Simulation summary

amorphous HfO2 with 6.7 OH per nm², surface O atom (bonded to 2 H and Hf; donating an H bond to Cl, donating an H bond to O; 2.8 Å below the adsorbate-free surface's top heavy atom) beside intact adsorbed TiCl4, coverage 0.84 per nm² | r2SCAN ΔSCF on r2SCAN+rVV10 geometries (remark: its lab check passed, but had no case like this; one small patch, and a learned potential made the glass; a bond of the surface opens) | O 1s BE (vs. E_vac of the adsorbate-free surface, one-point calibration to experiment) 537.49 eV | ΔBE(O 1s) vs. the substrate peak 3.14 eV | initial-state contribution to the O 1s core-level shift relative to the substrate peak 1.71 eV | relaxation contribution to the O 1s chemical shift with respect to the substrate peak 1.43 eV